Within PBEsol, PtNi₃Al₄ (Cmmm, #65) (applied [001]–[010] shear of +1.5%) is found to have a mean density of states in a window of roughly ±0.2 eV centred on EF of 0.371 states/eV per atom, a strain energy per atom of 1.002 meV atom⁻¹ and a shear stress τ of 1.726 GPa.